compound, symmetry, theory, ΔH_f [eV atom⁻¹]
Ba7BiCu4Ir4O24, P-1, r2SCAN+U, -1.78
Al3SbTe3, No. 25, r2SCAN+D4, -0.44
Hg3S2F2, No. 199, r2SCAN, -0.90
Li2Bi4Te, No. 166, r2SCAN+D4, -0.41
Ru2Pt, R-3m, r2SCAN, 0.00
Si30BC28N, No. 143, r2SCAN, -0.30
ZrPd6Sn, No. 225, r2SCAN, -0.64
Nd2As3Se, No. 11, r2SCAN+rVV10, -1.40
Ir6Pd2B8Br3, P-1, r2SCAN, -0.23
Mg24Zn4CrV3O32, I4/mmm, r2SCAN+U, -2.73
LiSr2Mg2AlN4, P1, r2SCAN, -0.97
NbW2B, No. 59, r2SCAN, -0.42
Ag2CdSiO4, No. 31, r2SCAN+rVV10, -1.51
Ag8Te, No. 129, r2SCAN+rVV10, 0.02
MgTe2O5, No. 60, r2SCAN+rVV10, -1.66
SrMgSbF, P4/nmm, r2SCAN, -2.16
Fe10Si6B, No. 162, r2SCAN, -0.27
ZrGa4, No. 65, r2SCAN, -0.32
TaPt3, Pm-3m, PBEsol, -0.56
YHfN2, No. 123, r2SCAN, -1.91
SrNiIrGaGe, No. 129, r2SCAN, -0.57
Ti7C6, R-3m, r2SCAN, -0.93
Y3MnAl4O12, No. 73, r2SCAN+U, -3.47
Zr5Ge3Te, No. 15, r2SCAN, -0.93